Calculated properties

With r2SCAN, we obtain for BeRe3V3Si2 in P-62m a formation enthalpy of -0.47 eV per atom.

Calculations on AuBaF in P21/m with PBE yield a formation enthalpy of -2.24 eV per atom.

Calculations on BaCrO4 in Pnma with r2SCAN+U yield a formation enthalpy of -2.51 eV per atom. Measurements on it find a formation enthalpy of -1446 kJ/mol, or -2.4978 eV/atom (298 K).

With r2SCAN+U+rVV10, we obtain for Mn5ZrSi8O24 in P4/nbm a formation enthalpy of -2.85 eV per atom.

Calculations on Na2PdC2 in P4/mmm with r2SCAN yield a formation enthalpy of 0.03 eV per atom.

Calculations on AgBrCl4 in C2/c with PBE yield a formation enthalpy of -0.16 eV per atom.

With r2SCAN, we obtain for IrP3H3 in C2/m a formation enthalpy of -0.33 eV per atom.

Calculations on LiBa3Ru in P63/mmc with r2SCAN+rVV10 yield a formation enthalpy of 0.17 eV per atom.

Calculations on cesium hexachlorotantalate(V) (CsTaCl6) in R-3 with r2SCAN+rVV10 yield a formation enthalpy of -1.92 eV per atom. In the lab, CsTaCl6 (phase not stated) shows a formation enthalpy of -1410 kJ/mol (single crystal, 298 K).

Calculations on V5O4F2 in P-3m1 with r2SCAN+U+rVV10 yield a formation enthalpy of -2.34 eV per atom.

With PBE0, we obtain for HfI2Br in Amm2 a formation enthalpy of -1.19 eV per atom.

With r2SCAN+U, we obtain for Co2ClF5 in C2 a formation enthalpy of -1.83 eV per atom.

Calculations on Sn3Mg3Cs2O10 in C2/m with r2SCAN yield a formation enthalpy of -2.13 eV per atom.

With r2SCAN, we obtain for Sc3Fe8Al in P3m1 a formation enthalpy of -0.14 eV per atom.

Calculations on ZrMnBr6 in P-31c with r2SCAN+U+rVV10 yield a formation enthalpy of -1.47 eV per atom.

With r2SCAN, we obtain for Na5ScO2F4 in P-3m1 a formation enthalpy of -3.00 eV per atom.

With r2SCAN0, we obtain for Be2CaNaF7 in Pna21 a formation enthalpy of -3.72 eV per atom.

Calculations on AlLi2NaF6 in R3 with r2SCAN yield a formation enthalpy of -3.42 eV per atom.

With rev-vdW-DF2, we obtain for SCl8 in Cm a formation enthalpy of -0.26 eV per atom.

With r2SCAN, we obtain for P4S5I2 in P1 a formation enthalpy of -0.11 eV per atom.

With r2SCAN, we obtain for PtMg2Na in Fm-3m a formation enthalpy of -0.43 eV per atom.

With r2SCAN+U, we obtain for ferric bromide (FeBr3) in R-3 a formation enthalpy of -0.66 eV per atom. Experiment gives FeBr3 (R-3) a formation enthalpy of -64.1 kcal/mol (298 K).

Calculations on MoLuI2Cl4 in Pmma with r2SCAN+U yield a formation enthalpy of -1.60 eV per atom.

With PBE, we obtain for KLaGeSe4 in P21 a formation enthalpy of -1.20 eV per atom.